Q: What does r²SCAN give for CaMnRuSi2 (P4/nmm)?
A: The energy of formation is -0.63 eV per atom.

Task: estimate the r²SCAN result for VO (vanadium monoxide) (Pmmn).
Answer: energy of formation -2.23 eV per atom
As measured, VO (face-centred cubic, Fm-3m) has a formation enthalpy of -431.8 kJ/mol (298 K).

Q: What does GGA-PBE give for CsReO4 (I41/a)?
A: The energy of formation is -1.96 eV per atom.
Experiment gives CsReO4 (Pnma) a formation enthalpy of -1076 kJ/mol (298 K).

Task: estimate the r²SCAN result for Sr₂H₃(NH₂) (Imm2).
Answer: energy of formation -0.55 eV per atom